Computed values

formula	case	method	fractional contribution to the mode's kinetic energy from the largest contributor of 3 nitrogen atoms 1.53 Å from the defect's boron	kinetic energy distribution (KED) fraction for the 2nd most contributing of 3 N atoms located 1.53 Å from the defect B	fractional contribution to the mode's kinetic energy from the 3rd largest contributor of 3 nitrogen atoms 1.53 Å from the defect's boron	fraction of the mode's kinetic energy localized on the defect's B atom
GaN	complex of B substituting for Ga and a N vacancy (B_Ga–V_N), charge +1, C3v symmetry, local vibrational mode: the 5th highest of 5, 2-fold degenerate, in a phonon gap	r2SCAN	0.21	0.21	0.20	0.19